1. Pt4Te7S (space group #156): r²SCAN+D3(BJ)-ATM+SOC (remark: doubtful: it includes the strain energy of another functional's geometry) energy of mixing from PtS2 and PtTe2 in the P-3m1 structure 27.44 meV/atom